DFT results

| compound | space group | functional | magnetic moment per atom [μ_B/atom] |
|---|---|---|---|
| Ca₆O₈Zr | Fm3̄m, cubic | r2SCAN | 0.00 |
| S₄ScTa | I4̄, tetragonal | r2SCAN | 0.00 |
| TeI2Br | C2/m | r2SCAN+D4 | 0.00 |
| ILa₂Si | P6₃/mmc, hexagonal | r2SCAN | 0.00 |
| HPd₃Sn | Pm3̄m, cubic | r2SCAN | 0.00 |
| CuHfSi₂ | P4/nmm, tetragonal | r2SCAN+rVV10 | 0.00 |
| monoclinic CuF₂ | - | r2SCAN | 0.00 |
| NbRu₂Zn | Fm3̄m, cubic | PBEsol | 0.00 |